Simulation summary

At the HSE level, RuTaC [P-62m, hexagonal] (remark: doubtful: it includes the strain energy of another functional's geometry) shows a formation energy per atom of -0.05 eV/atom.

At the PET-MAD-S 1.6 (machine-learned potential) level, Cs₂TeICl₅ [I4mm, tetragonal] shows a formation energy per atom of -1.47 eV/atom.